compound	space group	case	theory	remark	result
NaAuF6	R-3m	at 1.5 GPa	PET-OMat-S (machine-learned potential)	-	lowest ω_opt(Γ) (< 0 if imaginary) -42.66 cm-1
La3PAs2	Immm, #71	-	r2SCAN meta-GGA	-	lowest ω_opt(Γ) (< 0 if imaginary) 95.19 cm-1
AgCuGa2O4	P-6m2	-	WC	-	calculated minimum direct band gap 1.102 eV
TeP2O6F2	P-3, #147	+1% biaxial strain in the (0001) plane	rVV10	without LO-TO splitting	highest optical phonon frequency at Γ 999 cm-1
In2Ga2PSbAs2	Pm, #6	-	DFT (PBEsol)	-	heat of formation -0.18 eV atom⁻¹
Cs2K2Mg4SbP3	I4mm	on the lattice of Cs2K2Mg4SbAs3	GW (G₀W₀@r²SCAN)	-	calculated minimum direct band gap 2.146 eV
MgCdSi2SbP3	P1, #1	-	r2SCAN meta-GGA	-	static dielectric constant κ 12.2
BaSn2O3	C2/c	-	DFT (PBEsol)	doubtful	conduction-band effective mass 0.63 m_e
SrHOBr	P63mc, #186	on the lattice of SrHOCl	DFT-LDA	-	average ε∞ 3.222; directionally averaged long-wavelength refractive index 1.795; optical anisotropy Δn (ne − no) -0.015
Pt5Au	Cmmm, #65	-	r2SCAN meta-GGA	-	crystal density 20.76 g/cm³; mean NN distance 2.781 Å; lattice parameter along the a axis 3.994 Å; b-axis length 11.89 Å; lattice constant c 3.948 Å; average distance from the Au site to its 12 nearest neighbors 2.813 Å
Cu6SnMoSe4S4	Imm2	-	r2SCAN meta-GGA	-	lowest ω_opt(Γ) (< 0 if imaginary) 48.84 cm-1
Si7C	P-4m2, #115	+0.5% biaxial strain in the (001) plane	MS1	-	average volume per atom 17.6 Å³ per atom
MgCdZn2O4	Amm2, #38	-	PET-OMAD-S (machine-learned potential)	without LO-TO splitting	highest optical phonon frequency at Γ 570 cm-1
MgTiRhIn	F-43m	-	DFT (PBEsol)	-	calculated electronic band gap 0.56 eV
chalcopyrite CuBSe2	I-42d, #122	-	DFT (PBEsol)	-	average volume per atom 16.5 Å³ per atom
CaNi4S2O6	P-3m1, #164	-	HSE03	-	net magnetic moment μ 0.15 μB/atom